rev-vdW-DF2 run on reaction Ru(Me-amd)2* + H* → Ru(Me-amd)* + HMe-amd* on Al/Ru-terminated RuAl(110), HMe-amd: N,N'-dimethylacetamidine, Me-amd: N,N'-dimethylacetamidinate (remark: the saddle is only one stage's, and another may be higher; the barrier may be far too high, as the path may not begin at the reactant's lowest pose; DFT didn't follow the whole path) finished: r(Ru···N) of the scissile bond in the transition structure = 2.22 Å, N···H distance in the TS geometry (bond making) = 1.38 Å, magnitude of the imaginary frequency at the transition state in the rigid-slab approximation = 1062 cm-1, transition-state net Bader charge of the adsorbate = -1.64 e, ZPE difference between transition state and initial state = -0.11 eV